TASK predicts that H interstitial near the SiO2–Si(001) interface (d = 2.7 Å from interface 1 into a-SiO2, bonding: 1 O (q = +1), 1 Si (q = -1)) (remark: one site in one model; a metastable level in HSE06; the same calculation in HSE06 missed its lab check) has an ε(0/-1) − E_VBM, Si of 0.11 eV. HISS gives an O vacancy near the interface of HfO2/SiO2 on Si(001) (model 2) (2.8 Å into a-SiO2 from interface 3, where SiO2 meets HfO2 (second interface), site with 2 bonds to Si) (remark: one site in one model; one charge is only metastable; not converged with the cell's size; the same calculation in HSE06 missed its lab check) an ε(+2/0) − E_VBM, Si of -0.52 eV.